Q: What does PBEsol give for a neutral Ga-on-Tl antisite (site 1 of 2) in YTl2GaI6 (R3) (30-atom cell, from the pure elements)?
A: The formation energy E_f is 0.68 eV.